Ge7C [P3m1] | PET-OMat-S (machine-learned potential) | lowest Γ-point phonon frequency excluding acoustic modes (imaginary reported as negative) 50.20 1/cm
Ni4Al2BiSb [Pm], uniaxial [001] strain of +1% | DFT-LDA | average DOS within approximately ±0.2 eV of the Fermi level 0.415 states/eV per atom | strain energy per atom 0.534 meV per atom | uniaxial tensile stress (negative in compression) 1.043 GPa
NbSi7C8 [P3m1] | PET-OMAD-S (machine-learned potential) | lowest Γ-point phonon frequency excluding acoustic modes (imaginary reported as negative) 46.17 1/cm
zinc-blende AlAs [F-43m], biaxial ε∥ = -1.5%, (001) plane | PET-OMat-S+D3(BJ) (machine-learned potential) | strain energy per atom 3.642 meV per atom | direction-averaged in-plane stress σip (positive for tension) -1.695 GPa
Ga2AlP3 [P3m1] | GW (G0W0 from PBE) | calculated bandgap 2.21 eV
Bi2CoNiO6 [P4mm] | GGA-PBEsol | a-axis length 3.681 Å | c-axis lattice parameter 8.378 Å | crystallographic density Dx 9.236 g/cm3 | average nearest-neighbor distance 1.968 Å
SrCa3Zn2N4 [Amm2] | HSE06@PBE | calculated minimum direct band gap 1.826 eV
SrZn2P2 [P-3m1] | DFT-LDA | atomic volume 19.4 Å³ per atom
Cu4SnP10 [R3m] | GGA-PBEsol | a-axis length 7.194 Å | c-axis lattice parameter 17.65 Å | crystallographic density Dx 4.299 g/cm3 | average nearest-neighbor distance 2.230 Å
Sc2Te3, sheet | DFT-LDA | harmonic mean of the directional hole effective masses 0.144 mₑ
TiSe2, sheet, +2.4% biaxial strain in its plane | PW91 | electron work function 5.42 eV
VSeTe, two-dimensional structure, same cell size and shape as MoSeTe | GGA-PBE (remark: doubtful) | conduction band minimum below the vacuum level 5.23 eV
KCaCO3F [P-6m2] | GGA-PBE | average electron effective mass 0.62 mₑ
Cs6OBr4 [R-3c], same cell size and shape as Rb6OBr4 | AM05 | calculated bandgap 2.38 eV
GaN [P63/mmc] | LAK | energy relative to wurtzite 660.6 meV per atom
Ti3Co3GeSi2 [P-62m] | DFT-LDA | atomic volume 12.5 Å³ per atom
AgBSi [P63/mmc] | DFT-LDA | atomic volume 13.4 Å³ per atom
Ca3CoSi2O8 [C2/c] | r²SCAN | net magnetization 0.21 Bohr magnetons per atom
GaBAs2 [R3m], -1% biaxial strain in the (10-10) plane | GGA-PBEsol | strain energy per atom 2.655 meV per atom | direction-averaged in-plane stress σip (positive for tension) -2.253 GPa
Y4Fe9Ge5 [R3m] | GGA-PBE | net magnetization 0.26 Bohr magnetons per atom
Ru3PtNi3Ge4 [P3m1], -2.25% (0001) biaxial strain, out-of-plane dimension fixed | MACE-MPA-0 (machine-learned potential) | strain energy per atom 23.65 meV per atom | direction-averaged in-plane stress σip (positive for tension) -12.60 GPa
Cu3Sn2Sb2 [Cm] | AM05 | average DOS within approximately ±0.2 eV of the Fermi level 0.372 states/eV per atom
HfTiB2 [Pmc21], +1% uniaxial strain along [100] | PET-MAD-S 1.6 (machine-learned potential) | atomic volume 11.9 Å³ per atom
BaCa2Ti3O9 [Cmmm], 6 GPa | r²SCAN | atomic volume 11.6 Å³ per atom
Mo2CuNiAl8 [P4/mmm] | GGA-PBE | average DOS within approximately ±0.4 eV of the Fermi level 0.196 states/eV per atom
K2MgSnF6 [C2/m] | PET-OMat-S+D3(BJ) (machine-learned potential) (remark: without LO-TO splitting) | maximum zone-center phonon frequency (no LO-TO splitting) 453 1/cm
CoVSe4 [Cmmm] | PW91 | lowest Γ-point phonon frequency excluding acoustic modes (imaginary reported as negative) -46.58 1/cm
Li6MgCl8 [Fm-3m], -1.5% biaxial strain in the (110) plane | DFT-LDA | atomic volume 16.3 Å³ per atom
SnO, sheet, +1.5% biaxial strain in its plane | GGA-PBE | strain energy per atom 3.113 meV per atom | mean in-plane 2D stress (positive = tensile) 1.002 N/m
NbFe6Ge6 [P6/mmm], +1.5% shear strain between [1-100] and [0001] | GGA-PBE | net magnetization 0.91 Bohr magnetons per atom
BC8 Sn | PET-OMat-S (machine-learned potential) | total energy with respect to the diamond structure 61.71 meV per atom
RbAlSiO4 [P63], uniaxial [11-20] strain of -1.5% | GGA-PBE | strain energy per atom 1.158 meV per atom | uniaxial tensile stress (negative in compression) -1.362 GPa